crystal & system & theory & remark & result \\
\hline
forward reaction of the aqueous equilibrium B(NH$_{2}$)$_{2}$(NHB(OH)$_{2}$) + H$_{2}$O ⇌ B(NH$_{2}$)$_{3}$ + B(OH)$_{3}$ & undissociated molecules at 1 mol/L in pure water, no explicit solvent & PBE0-D3(BJ)/SMD//B3LYP-D4 & checked against only a few measurements & Gibbs free energy of reaction at 25 °C -35.4 kJ mol⁻¹ \\
the aqueous reaction H3PO4 + Si(OH)3(NHSiF3) → SiF3(NH2) + Si(OH)3(OP(O)(OH)2) & undissociated molecules at 1 mol/L in pure water, no explicit solvent & LC-ωPBE-D3(BJ)/SMD//B3LYP-D4 & checked against only a few measurements & Gibbs free energy of reaction at 25 °C -36.6 kJ mol⁻¹ \\
the aqueous reaction H2O2 + H14Si9 (SMILES [SiH2]1[SiH]2[SiH2][SiH]3[SiH2][SiH]1[SiH2][SiH]3[SiH2]2) → H2O + H14OSi9 (SMILES O1[SiH2][SiH]2[SiH2][SiH]3[SiH2][SiH]1[SiH]([SiH2]2)[SiH2]3) & undissociated molecules at 1 mol/L in pure water, no explicit solvent & ωB97M-V/SMD//B3LYP-D4 & checked against only a few measurements & Gibbs free energy of reaction at 25 °C -472.0 kJ mol⁻¹; electronic energy difference ΔE$_{el}$ (products minus reactants) -488.5 kJ mol⁻¹ \\
aqueous reaction HF + H11N5Si3 (SMILES N[Si]1(N)N[SiH2]N[SiH2]N1) → SiF(NH2)2(NHSiH2NHSiH2NH2) & undissociated molecules at 1 mol/L in pure water, no explicit solvent & ωB97M-V/C-PCM//B3LYP-D4 & checked against only a few measurements & Gibbs free energy of reaction at 25 °C -68.6 kJ mol⁻¹ \\
aq. reaction producing HCl + GeH$_{2}$(GeH$_{3}$)(OGeH$_{3}$) from HOCl + GeH$_{2}$(GeH$_{3}$)$_{2}$ & undissociated molecules at 1 mol/L in pure water, no explicit solvent & PBE0-D3(BJ)/SMD//B3LYP-D4 & checked against only a few measurements & Gibbs free energy of reaction at 25 °C -241.7 kJ mol⁻¹ \\
H$_{2}$O$_{2}$ + Al(OH)$_{2}$(OAlF$_{2}$(H$_{2}$O))(H$_{2}$O) = AlF$_{2}$(OOH)(H$_{2}$O) + Al(OH)$_{3}$(H$_{2}$O) (aqueous, left to right) & undissociated molecules at 1 mol/L in pure water, no explicit solvent & PBE0-D3(BJ)/SMD//B3LYP-D4 & checked against only a few measurements & Gibbs free energy of reaction at 25 °C 62.4 kJ mol⁻¹ \\
aq. reaction producing SiF(OH)$_{2}$(CH$_{3}$) + SiH$_{3}$(NH$_{2}$) from Si(OH)$_{2}$(CH$_{3}$)(NHSiH$_{3}$) + HF & undissociated molecules at 1 mol/L in pure water, no explicit solvent & DLPNO-CCSD(T)/CBS//B3LYP-D4 plus ωB97M-V/SMD solvation & checked against only a few measurements; the continuum hydrates HF too weakly & Gibbs free energy of reaction at 25 °C -75.5 kJ mol⁻¹ \\
aq. reaction producing GeF$_{2}$(SiH$_{3}$)$_{2}$ + H$_{2}$ from HF + GeHF(SiH$_{3}$)$_{2}$ & undissociated molecules at 1 mol/L in pure water, no explicit solvent & DLPNO-CCSD(T)/CBS//B3LYP-D4 plus ωB97M-V/SMD solvation & checked against only a few measurements; the continuum hydrates HF too weakly & Gibbs free energy of reaction at 25 °C -35.6 kJ mol⁻¹ \\
aqueous exchange reaction with reactants H$_{3}$PO$_{4}$ + Si(OH)$_{3}$(OS(O)$_{2}$(OH)) and products Si(OH)$_{3}$(OP(O)(OH)$_{2}$) + H$_{2}$SO$_{4}$ & undissociated molecules at 1 mol/L in pure water, no explicit solvent & DLPNO-CCSD(T)/CBS//B3LYP-D4 plus ωB97M-V/SMD solvation & checked against only a few measurements & Gibbs free energy of reaction at 25 °C -7.3 kJ mol⁻¹ \\
the aqueous reaction H2O + GeF3(GeH3) → GeH4 + GeF3(OH) & undissociated molecules at 1 mol/L in pure water, no explicit solvent & DLPNO-CCSD(T)/CBS//B3LYP-D4 plus ωB97M-V/SMD solvation & checked against only a few measurements & Gibbs free energy of reaction at 25 °C 28.1 kJ mol⁻¹ \\
the aqueous reaction HF + Si(OH)3(OSiH3) → H2O + SiF(OH)2(OSiH3) & undissociated molecules at 1 mol/L in pure water, no explicit solvent & LC-ωPBE-D3(BJ)/SMD//B3LYP-D4 & checked against only a few measurements; the continuum hydrates HF too weakly & Gibbs free energy of reaction at 25 °C -31.8 kJ mol⁻¹ \\
aq. reaction producing SiH$_{3}$(CH$_{2}$CH$_{3}$) + SiF(OH)$_{3}$ from HF + Si(OH)$_{3}$(CH$_{2}$CH$_{2}$SiH$_{3}$) & undissociated molecules at 1 mol/L in pure water, no explicit solvent & ωB97M-V/SMD//B3LYP-D4 & checked against only a few measurements; the continuum hydrates HF too weakly & Gibbs free energy of reaction at 25 °C -142.5 kJ mol⁻¹; electronic energy difference ΔE$_{el}$ (products minus reactants) -135.1 kJ mol⁻¹ \\